MACE-MPA-0 (machine-learned potential) run on CuNi3Sn2 (Immm, orthorhombic) finished: atomic volume = 14.9 Å³ per atom